DFT results

According to r²SCAN, AlB2 [P6/mmm] has an electronic density of states near the Fermi level (within about 0.4 eV) of 0.121 states/eV per atom and a highest zone-center phonon frequency of the computed cell of 999.0 cm-1.